Sr5Ti4O13 in the Ruddlesden-Popper structure with potassium on strontium sites and tantalum on titanium sites (1 K and 1 Ta in 2 formula units), relaxed to zero stress, lowest-energy configuration sampled, SG C2; r2SCAN+rVV10 (remark: not checked against measurements); average length of the bonds to tantalum: 1.977 angstrom; shortest Ta–ligand distance: 1.937 angstrom; ECN of Ta: 6; maximum atomic displacement of Ta relative to its ideal position: 0.02 angstrom; maximum atomic displacement of O relative to its ideal position: 0.34 angstrom